Calculated properties

- a-SiO2 surface at a coverage of 4.1 OH/nm², band of the wag of CH2 bonded to C and Si (mixed with the rock of CH3 bonded to C; one mode per cell) at the reacting site before the step O-H* + O-Si(nPr)Cl2* → (O)2Si(nPr)Cl* + HCl (earlier: Si(nPr)Cl3 binds at O-H and loses Cl as HCl), 1.5 nm² cell: r2SCAN+rVV10 (remark: such values missed their lab check in r2SCAN+rVV10; one small patch, and a learned potential made the glass) harmonic normal-mode frequency 1224 cm⁻¹, ν̃_harm with H replaced by ²H 1010 cm⁻¹